DFT results

At the r2SCAN meta-GGA level, Sc5PtGa4 (space group P4/mmm) shows an electronic density of states at the Fermi level N(E_F) of 0.36 per eV per atom.

At the r2SCAN meta-GGA level, Ta2MoZn (space group P4/mmm, No. 123) shows a minimum tantalum–molybdenum bond distance d_min of 2.76 Å and a minimum tantalum–zinc bond distance d_min of 2.78 Å.

According to r2SCAN meta-GGA, HfZrPt (space group P4/mmm, No. 123) has an average atomic basin volume of hafnium from Bader analysis of 17.0 Å^3, an average atomic basin volume of zirconium from Bader analysis of 16.0 Å^3 and an average atomic basin volume of platinum from Bader analysis of 24.7 Å^3.

At the r2SCAN meta-GGA level, CuHfSnS4 (space group Imma) shows a bare conduction-electron plasma energy E_p of 2.46 eV, a smallest eigenvalue of the unscreened plasma frequency tensor of 1.88 eV, a lowest plasmon energy of 0.90 eV, a width Δ(ħω) of the transparency band above the plasmon of 0.14 eV, a solar energy absorption of an opaque layer of 68 % and a daylight transmittance of a 10 nm film of 51 %.